DFT results

HSE06 run on θ-Al2O3 (C2/m), N on O's site next to a vacancy of Al, charge -2, spin 1, on the Al site with 4 O at a mean 1.77 Å and the O site with 3 Al at a mean 1.83 Å, about Cs symmetry, nucleus: Al with 5 O at 1.84 to 2.09 Å and 1 N at 1.93 Å, 1.93 Å from the atom with the most spin, mean of 2 alike (remark: the isotropic part lacks core polarization) finished: ²⁷Al isotropic hyperfine coupling constant = -10.9 MHz, b(²⁷Al) = (A∥ − A_iso)/2 = 2.64 MHz
HSE06 run on AlN, V_N-S_N associate, charge +1, spin 1/2, about C1 symmetry, nucleus: Al with 3 N at 1.87 to 1.91 Å, 3.11 Å from the atom with the most spin (remark: the isotropic part lacks core polarization) finished: ²⁷Al isotropic hyperfine coupling constant = 188 MHz, b(²⁷Al) = (A∥ − A_iso)/2 = 12.9 MHz